Calculated properties

optB86b-vdW gives parallel bilayer GaSe (lower)/HfSe2 (upper) under interlayer sliding (initial stacking AbbA BcA, final stacking AbbA CaB) (atomic planes listed from the bottom, A/B/C for anions, layers strained to share one in-plane unit cell) (remark: not checked against measurements; sensitive to the choice of valence shells) an interlayer binding energy (in AbbA BcA stacking) of 20.44 meV/Å², a sliding barrier (out of AbbA BcA stacking) of 21.20 meV per unit cell, a sliding barrier per area (out of AbbA BcA stacking) of 1.740 meV/Å², a sliding barrier (out of AbbA CaB stacking) of 7.63 meV per unit cell and a peak interlayer shear stress (out of AbbA BcA stacking) of 351 MPa.

optB86b-vdW predicts that polar α-In2Se3-type monolayer In2Te3 covered with a monolayer of BN (√3×√3 on 1×1 cells, rotated by 30°, the polar layer strained to fit, the polar layer's dipole towards BN, which lies on its fourfold side) (remark: not checked against measurements) has an interlayer binding energy of 16.73 meV/Å², an interlayer spacing between the facing atomic planes of 3.570 Å and an electrostatic potential step (vacuum above minus below) of 1.046 V.

rev-vdW-DF2 gives a parallel bilayer of CdI2-type PbCl2 on InSe sliding from AbbA BcA to AbbA CaB stacking (atomic planes listed from the bottom, A/B/C for anions, layers strained to share one in-plane unit cell) (remark: not checked against measurements; sensitive to the choice of valence shells) an interlayer binding energy (in AbbA CaB stacking) of 12.83 meV/Å², a sliding barrier (out of AbbA CaB stacking) of 22.94 meV per unit cell, a sliding barrier per area (out of AbbA CaB stacking) of 1.575 meV/Å², a sliding barrier (out of AbbA BcA stacking) of 14.85 meV per unit cell and a peak interlayer shear stress (out of AbbA CaB stacking) of 325 MPa.

r²SCAN+rVV10 predicts that a bilayer of H-WSTe (S-W-Te from the bottom) on WSe2 sliding from AbA BaB to AbA CbC stacking (atomic planes listed from the bottom, A/B/C for anions, layers strained to share one in-plane unit cell) (remark: not checked against measurements) has an interlayer binding energy (in AbA BaB stacking) of 21.84 meV/Å², a sliding barrier (out of AbA BaB stacking) of 20.75 meV per unit cell, a sliding barrier per area (out of AbA BaB stacking) of 2.166 meV/Å², a sliding barrier (out of AbA CbC stacking) of 7.67 meV per unit cell and a peak interlayer shear stress (out of AbA BaB stacking) of 484 MPa.